Calculated properties

| Crystal | Space group | Method | Remark | Enthalpy of formation [eV atom⁻¹] |
|---|---|---|---|---|
| LaZr | Pm-3m | r2SCAN+SOC | - | 0.32 |
| cubic double perovskite ScPb2TaO6 | - | GGA-PBEsol | - | -2.44 |
| intermetallic Ni3Au | P6_3/mmc | r²SCAN | - | 0.13 |
| intermetallic Au2AgCo2Zn2 | C2/m | GGA-PBEsol | doubtful: it relaxed to a cell whose proportions differ from the given one's by over 8% | 0.01 |
| rhodium germanide RhGe2 | Fm-3m | LDA | - | -0.35 |
| CrPS2 | C2/m | HSE | - | -0.24 |
| W3SiC | Cmcm | optB88-vdW | doubtful: it includes the strain energy of another functional's geometry | 0.04 |
| AgPbSeBr | P4/nmm | r2SCAN+rVV10 | - | -0.18 |
| lithium calcium germanide Li2CaGe | Fm-3m | GGA-PBEsol | - | -0.46 |
| calcium rhodium germanide CaRh3Ge2 | P6/mmm | r²SCAN | - | -0.76 |
| intermetallic Cd7Cu | Cmmm | HSE | - | 0.01 |
| tin rhenium selenide SnReSe4 | P2/m | r²SCAN | doubtful: it includes the strain energy of another functional's geometry | -0.26 |
| CaZnSn | P63/mmc | SevenNet-0 (machine-learned potential) | - | -0.51 |
| Hf3SbN | Pm-3m | PET-OMat-S (machine-learned potential) | - | -0.68 |
| intermetallic Ti6CoCu | I4/mmm | GGA-PBEsol | - | -0.13 |
| BSF | Amm2 | r2SCAN+D3(BJ) | - | -1.57 |